[DFT (PBEsol)] OH-terminated α-cristobalite SiO2(101) with 4.9 single Si-OH groups per nm², band of the O-H stretch of hydrogen-bonded OH bonded to Si (one mode per cell) at the reacting site before the step O-HfCl3* + NH3 → O-HfCl2(NH2)* + HCl (earlier: HfCl4 binds at O-H and loses Cl as HCl), cell area 1.6 nm²: bond length averaged over the stretching bonds = 0.985 Å